Calculated properties

We ran r2SCAN on r2SCAN+rVV10 geometries on a surface Hf atom (bonded to 5 O and N, and to F of the adsorbate; 1.3 Å below the adsorbate-free surface's top heavy atom) beside reacted NF3 (split into F2N (on N) and F (on Hf)) on aminated monoclinic HfO2(001), with 3.8 bridging NH2 and 3.8 bridging OH per nm² (coverage 0.95 per nm²) (remark: the surface is metastable, as it has a lower form; other products may be lower) and found that its net Bader charge of the hafnium atom in the ground state is 2.63 e and its final-state partial charge on Hf from Bader analysis, including the charge of the core hole is 2.78 e.